Computed values

Formula, Space group, Functional, Result
Sn2Si5Ge, Pm, GFN1-xTB (tight binding), highest phonon frequency at q = 0 for the cell used in the calculation 472.6 cm^-1; ΔH_mix relative to SnGe3 (R3m) and SnSi3 (R3m) -39.48 meV atom⁻¹
cotunnite-type CdF2, -, DFT (r2SCAN), highest phonon frequency at q = 0 for the cell used in the calculation 412.6 cm^-1
monoclinic Hg3Se2S, "Cm, no. 8", Stillinger-Weber (force field), highest phonon frequency at q = 0 for the cell used in the calculation 336.5 cm^-1
tetragonal KRbSr2Bi2, "P4mm, no. 99", DFT (r2SCAN), highest phonon frequency at q = 0 for the cell used in the calculation 146.3 cm^-1; ΔH_mix relative to RbSrBi (P4/nmm) and KSrBi (P4/nmm) 1.213 meV atom⁻¹